Calculated properties

Zr₂TiN [P6₃/mmc] | DFT-LDA | average DOS within approximately ±0.2 eV of the Fermi level 0.981 states/eV per atom
Mo₃Ge₂Si₄ [I4/mmm] | DFT (r2SCAN) | average DOS within approximately ±0.2 eV of the Fermi level 0.086 states/eV per atom
Ta4CN [C2/m], (010) surface, 4.6 Å film | HISS | average DOS within approximately ±0.2 eV of the Fermi level 0.392 states/eV per atom
W₃SnS₄Se₄ [Pm] | rev-vdW-DF2 | average DOS within approximately ±0.4 eV of the Fermi level 0.222 states/eV per atom
Sc4FeCo3 [I4/mmm], (100) surface, 8.7 Å film | r²SCAN+rVV10 (remark: doubtful: it includes the strain energy of another functional's geometry) | surface energy per unit area 1.8 J/m2
ScPb₂BiO₆ [P2₁/c], neutral scandium-on-lead antisite, periodic cell with 40 atoms | hybrid DFT (HSE06) | calculated ε(lowest unoccupied) − ε(highest occupied) 0.000 eV
Ag₂GeTe₃ (010) surface [Cmc2₁], 11.4 Å thin film | PBEsol+D3(BJ) | electron affinity (EA) 4.6 eV
Zr₂Sn₂FeNi [P42₁2] | PET-OMat-S (machine-learned potential) | atomic volume 18 Å³/atom